Computed values

## Ca-doped wurtzite Al₀.₆₇Sc₀.₃₃N with 12.5% cation substitution and compensating N vacancies on 4.17% of N sites, stress-free, one quasi-random Al26Sc16Ca6N46 cell, uniform polarization reversal through the layered hexagonal structure
HSE06 on r2SCAN+rVV10 geometries results
calculated energy gap (at the transition state): 2.08 eV

## clean (111) surface of copper, reaction HfCl4 → HfCl3* + Cl* at a full inhibitor layer of butanethiol (bound by BuSH → C4H9S* + ½ H2; 6.1 per nm²), 1.48 nm² cell, gas at 10 Pa
transition-state theory on rev-vdW-DF2//r2SCAN+rVV10 results
remark: not checked against measurements; a higher saddle may lie on the way; a product has no bond to the surface, and might desorb; an inhibitor lifts off the surface, over an unknown barrier; includes a rearrangement of the surface; the inhibitors move aside, over an unknown barrier; with estimated vibrations
base-10 logarithm of the per-site net rate in s⁻¹ at 150 °C, assuming no competing reactions: -24.5
base-10 logarithm of the per-site net rate in s⁻¹ at 250 °C, assuming no competing reactions: -19.8
base-10 logarithm of the per-site net rate in s⁻¹ at 350 °C, assuming no competing reactions: -16.6

## polar orthorhombic (Pca21) Hf₀.₅Zr₀.₅O₂ with C on 12.5% of the cation sites, stress-free, one quasi-random Hf14Zr14C4O64 cell
r2SCAN+rVV10 results
CN_eff(O): 2.8
mean bond length at O sites: 1.957 Å

## Ag(111) slab, initially bare, with I surface coverage of 3.5 atoms per square nanometre, 0.86 nm² cell
rev-vdW-DF2//r2SCAN+rVV10 results
remark: r2SCAN+rVV10 missed its lab check on level shifts
φ: 5.04 eV
work-function difference, modified minus unmodified surface: 0.30 eV